Ba2S [P4/nmm] was studied in r²SCAN+rVV10, where its shortest Ba–S distance equals 3.13 Å. ZrScPTe [No. 160] was studied in DFT-r2SCAN, where its shortest Zr–P distance equals 2.59 Å, its shortest Sc–P distance equals 2.61 Å and its shortest Zr–Te distance equals 2.99 Å. Within DFT-r2SCAN, ordered V3Sn0.75Si0.25 [No. 47] is found to have a minimum V–V interatomic distance of 2.26 Å, a shortest V–Si distance of 2.58 Å and a shortest V–Sn distance of 2.74 Å. W2NiIr9 [P4/mmm] was studied in DFT-r2SCAN, where its shortest W–Ir distance equals 2.64 Å, its minimum Ir–Ir interatomic distance equals 2.71 Å and its shortest Ni–Ir distance equals 2.72 Å. Sr3Cu3P4O16 [No. 15] was studied in DFT-r2SCAN, where its shortest P–O distance equals 1.51 Å, its shortest Cu–O distance equals 1.91 Å and its shortest Sr–O distance equals 2.46 Å. CaInPuCl6 [P-31c] was studied in r²SCAN+U, where its shortest Ca–Cl distance equals 2.74 Å, its shortest Pu–Cl distance equals 2.74 Å and its shortest In–Cl distance equals 3.20 Å. Within DFT-r2SCAN, NaSmSiO4 [Pnma] is found to have a shortest Si–O distance of 1.61 Å, a shortest Sm–O distance of 2.28 Å and a shortest Na–O distance of 2.37 Å. Within DFT-r2SCAN, MnZn2PN4 [No. 121] is found to have a shortest P–N distance of 1.65 Å, a shortest Mn–N distance of 2.01 Å and a shortest Zn–N distance of 2.01 Å.